Computed values

Task: estimate the rVV10 result for Ti<sub>3</sub>Nb<sub>2</sub>W<sub>2</sub>N<sub>7</sub> (P3m1, #156).
Answer: density of states within about 0.4 eV of the Fermi energy 0.379 states/eV per atom

Task: estimate the GGA-PBEsol result for V<sub>5</sub>Au (Cmmm, #65).
Answer: density of states within about 0.4 eV of the Fermi energy 1.019 states/eV per atom

Task: estimate the r²SCAN result for Au<sub>2</sub>Cu<sub>3</sub>Zn<sub>3</sub> (Pmmm, #47).
Answer: density of states within about 0.4 eV of the Fermi energy 0.262 states/eV per atom

Q: What does GGA-PBEsol give for a neutral vacancy on the Pd sublattice in RhPt<sub>3</sub>Pd<sub>3</sub> (R-3, #148) (calculated in a cell of 28 atoms)?
A: The density of states within about 0.4 eV of the Fermi energy is 1.548 states/eV per atom.